First-principles data

Crystal  Space group  System  Functional  Remark  Result
cubic In₆Ga₂PtO₈  Fm-3m, #225  Al_Ga, 1 in every 4 substituted  HSE06  -  theoretical widest gap near the Fermi level 1.679 eV; theoretical gap between filled and empty levels 1.679 eV
orthorhombic CsAu₂P  Cmcm, #63  (010) facet, film 21.6 angstroms in thickness  HSE06  -  ionization energy 3.5 eV
hexagonal perovskite Ba₃LaRu₂O₉  -  S_O (6-fold site), 1 in every 18 substituted  PBEsol  doubtful: the moment doesn't fit the electron count, so bands are partly filled on this k-mesh  density of states within about 0.4 eV of the Fermi level 0.376 states/eV per atom; spin polarisation near the Fermi level -42.23 %; net spin moment of the cell 5.407 μB; largest spin moment on one atom 0.798 μB
tetragonal GeSiC  I4₁md, #109  (100) facet, film 10.0 angstroms in thickness  LDA  -  density of states within about 0.2 eV of the Fermi level 0.258 states/eV per atom
FeCo2Pt  I-4m2  -  HISS  -  density of states within about 0.2 eV of the Fermi level 0.456 states/eV per atom; spin polarisation near the Fermi level -61.60 %; largest spin moment on one atom 3.437 μB
triclinic AlNi₃Te₄Br₄  P1, #1  -  rev-vdW-DF2  -  mean distance from Al to its 6 nearest neighbours 2.636 Å
triclinic MgGaAlSe₃Te  P1, #1  Ga_Te[0], supercell of 35 atoms  PBEsol  -  net spin moment of the cell 1 μB; largest spin moment on one atom 0.148 μB
rutile RuO₂  -  (100) facet, film 4.5 angstroms in thickness  LDA  doubtful: it includes the strain energy of another functional's geometry  surface energy 2.1 J/m2
Mn5Si3  P63/mcm  Co substituting for Mn (15-fold site), 1 in 20  HSEsol  doubtful: the cells may be in different spin or electronic states, so their differences needn't come from the stated change  net spin moment of the cell 61.19 μB
rhombohedral ordered In₁.₅Ga₁.₅Se₄  R-3m, #166  Ga_Se[0] (next to 1 Ga and 3 In), 28-atom supercell, elemental reference states  r2SCAN  -  formation energy 1.6 eV
CsLiCdO2  C2/m  -  PBEsol  -  bulk modulus 48 GPa
β-BaZrF₆  -  Cl_F (3-fold site), 1 in every 24 substituted  ωB97X  -  theoretical widest gap near the Fermi level 12.23 eV; theoretical gap between filled and empty levels 12.23 eV
tetragonal Ga₄AlP₄As  I-4m2, #119  -  PET-OMAD-S (machine-learned potential)  without LO-TO splitting  highest zone-center phonon frequency 444 cm-1
orthorhombic Ag₂In  Pnma, #62  (001) facet, film 13.2 angstroms in thickness  optPBE-vdW  -  density of states within about 0.2 eV of the Fermi level 0.378 states/eV per atom
rhombohedral BiCrF₆  R-3, #148  -  DSH  -  theoretical widest gap near the Fermi level 8.164 eV; theoretical gap between filled and empty levels 8.164 eV; largest spin moment on one atom 2.921 μB
tetragonal Hf₄VC₅  I4/mmm, #139  (110) facet, film 9.1 angstroms in thickness  HSE06  -  work function 3.8 eV